Computed values

## LaAgAlTaO6 in P4/nmm
HSE results
calculated least direct gap: 4.63 eV